When SrIn4Se7 (space group Pmn21) is calculated with r2SCAN+rVV10, the field gradient Vzz (Sr) is -4.00 ×10²¹ V/m², the field gradient's asymmetry (Sr) is 0.36, the quadrupole coupling size (Sr) is 29.5 MHz and the highest NQR line (Sr) is 4.87 MHz.

We ran r2SCAN meta-GGA on LaSnGe2 (space group P4/mmm) and found that its field gradient Vzz (La) is -4.18 ×10²¹ V/m², its field gradient's asymmetry (La) is 0.00, its quadrupole coupling size (La) is 20.8 MHz, its highest NQR line (La) is 4.47 MHz, its field gradient Vzz (Sn) is 14.4 ×10²¹ V/m² and its field gradient's asymmetry (Sn) is 0.00.